PBEsol predicts that ZrP2S6 in P4_2/m has a calculated energy gap of 1.4 eV.
LDA predicts that the (110) surface of Fe2Ni in Cmme (3.5 Å film) has a near-Fermi-level density of states (DOS, window half-width ≈ 0.2 eV) of 1.133 states/eV per atom, a spin polarization around the Fermi energy of -60.98 % and a largest on-site spin moment of 2.819 μB.
PBEsol gives Cd2Sn4S3Se3 in P2/m a formation energy per atom of -0.4 eV atom⁻¹.
PBE gives a (100)-oriented T′-lanthanum cuprate surface in I4/mmm (6.0 Å film) (remark: doubtful) a near-Fermi-level density of states (DOS, window half-width ≈ 0.2 eV) of 0.217 states/eV per atom.
HSE06@PBE predicts that InBGa4Al6Sb12 in Cm has a calculated energy gap of 1.3 eV.
PBEsol predicts that In incorporated on the Hf sublattice (InHf) in a sheet of ordered Hf0.5Ti0.5SSe (25% In) has a WF of 5.8 eV.
PBE gives a (11-20)-oriented Ru2N surface in R-3m (4.1 Å film) a specific surface energy of 1.6 J/m^2.
PET-OMAD-S (machine-learned potential) predicts that NbRuAl2 in I-4m2 has a Voigt–Reuss–Hill shear modulus of 54.90 GPa, a Young's modulus E in the Hill approximation of 148.5 GPa, a second-order elastic constant C11 of 233.6 GPa, a second-order elastic constant C12 of 124.2 GPa, a second-order elastic constant C13 of 139.0 GPa and a second-order elastic constant C33 of 235.5 GPa.